Simulation summary

[r²SCAN] CrF₂ [P2₁/c], (0 0 1) face, 7.1 Å film (remark: doubtful: it includes the strain energy of another functional's geometry): surface energy σ = 1.04 J m-2
[PBEsol] WMo₂ [I4/mmm], (0 0 1) face, 18.8 Å film: surface energy σ = 3.59 J m-2
[PBEsol] α-Sr₂VO₄ [I4/mmm], (0 0 1) face, 19.2 Å film (remark: doubtful: it includes the strain energy of another functional's geometry): surface energy σ = 0.69 J m-2
[LDA] TiSi₃C₄ [P3m1], (11-20) face, 4.7 Å film (remark: doubtful: it includes the strain energy of another functional's geometry): surface energy σ = 2.72 J m-2
[PBEsol] Sr₂GaTaO₆ [I4/m], (1 0 0) face, 5.5 Å film: surface energy σ = 1.05 J m-2
[MACE-MPA-0 (machine-learned potential)] CoCu [P-6m2], (11-20) surface, 6.2 Å film: surface energy σ = 1.82 J m-2
[PBE] ZnGeN₂ [R3m], (11-20) face, 6.4 Å film (remark: doubtful: it includes the strain energy of another functional's geometry): surface energy σ = 1.11 J m-2
[r2SCAN+rVV10] W₂MoSi₆ [C222], (0 0 1) face, 6.6 Å film (remark: doubtful: it includes the strain energy of another functional's geometry): surface energy σ = 2.47 J m-2
[PET-OMat-S (machine-learned potential)] HfTiN [Pmn2₁], (0 1 0) face, 10.3 Å film: surface energy σ = 2.31 J m-2
[PBE] CuPt-ordered In2SbAs [R3m], (11-20) surface, 6.8 Å film: surface energy σ = 0.39 J m-2
[vdW-DF] AgCuAl₂ [R3m], (11-20) face, 4.3 Å film (remark: doubtful: it includes the strain energy of another functional's geometry): surface energy σ = 0.97 J m-2
[SevenNet-0 (machine-learned potential)] HfZrO4 [Pc], (010) surface, 5.0 Å film: surface energy σ = 1.29 J m-2